With r²SCAN, we obtain for a (100)-oriented film of Cu5NiPt4 (~13 Å thick, indexed on the ordered crystal's axes, outermost Cu replaced by Ru) (remark: doubtful) a work function of 4.64 eV.
With PBEsol, we obtain for L21 InAg2Er(110) (slab thickness = 9.7 Å) a work function of 3.48 eV.
With HSE06, we obtain for the (11-20) surface of Ba4Rh2AuZn in P-6m2 (9.0 Å film) a work function of 2.51 eV.
Calculations on a (001)-oriented film of Mo4Ta3 (thickness ≈ 11 Å, indexed as {100} in the underlying cubic cell, W substituted for the outermost Mo) with LDA yield a work function of 4.51 eV.
Calculations on La6CSb2(111) in Fm-3m (slab thickness = 17.3 Å) with r2SCAN+D3(BJ) yield a work function of 2.76 eV.
Calculations on ScLa2Ge2(100) in P4/mbm (slab thickness = 7.5 Å) with HSE06 yield a work function of 2.44 eV.
Calculations on Cu2Pt2Co(10-11) in R-3m (slab thickness = 4.6 Å) with PBEsol yield a work function of 5.16 eV.
With r²SCAN, we obtain for GaZn3Cu(110) in Cmcm (slab thickness = 8.1 Å) a work function of 4.30 eV.
Calculations on AlRh2Mg2(100) in P4/mbm (slab thickness = 6.3 Å) with rMS-RPBEl yield a work function of 3.63 eV.
Calculations on ZnCr4V5(101) in P4/mmm (slab thickness = 5.7 Å) with r²SCAN yield a work function of 3.84 eV.
With optB88-vdW, we obtain for BiAu3Mg2(101) in P4/mmm (slab thickness = 15.8 Å) a work function of 4.13 eV.
With TASK, we obtain for AgSr8(101) in I4/mmm (slab thickness = 8.4 Å) a work function of 2.14 eV.
With PBEsol, we obtain for the (0001) surface of Ir3Rh in P63/mmc (4.4 Å film) a work function of 5.42 eV.
With r²SCAN, we obtain for GaZnFe4(100) in C2/m (slab thickness = 3.5 Å) a work function of 3.50 eV.
With HSE06, we obtain for Al5Ni4Ru(100) in C2/m (slab thickness = 5.9 Å) a work function of 4.27 eV.
With r2SCAN+SOC, we obtain for Al5GaLa2(010) in Amm2 (slab thickness = 9.9 Å) a work function of 3.45 eV.
Calculations on Ga2Zn4Y(110) in Cmmm (slab thickness = 7.7 Å) with PBEsol yield a work function of 4.37 eV.
With r²SCAN, we obtain for the (001) surface of HfB in Cmcm (11.2 Å film) a work function of 3.25 eV.
Calculations on Cu3Ba2O5(010) in Immm (slab thickness = 3.9 Å) with HSE06 (remark: doubtful) yield a work function of 2.60 eV.
Calculations on a (100)-oriented film of GaRuMg (thickness ≈ 10 Å, indices referred to the ordered cell) with HISS yield a work function of 4.27 eV.
Calculations on Y2TeS(11-20) in R3m (slab thickness = 7.9 Å) with r2SCAN+rVV10 yield a work function of 3.29 eV.
With r²SCAN, we obtain for the (010) surface of Sc5ZrN6 in C2/m (9.5 Å film) a work function of 2.29 eV.
With HSE06, we obtain for ZnRu2Cr(110) in P4/mmm (slab thickness = 4.1 Å) a work function of 4.67 eV.
Calculations on VSmO4(101) in I41/a (slab thickness = 9.3 Å) with PBEsol yield a work function of 5.42 eV.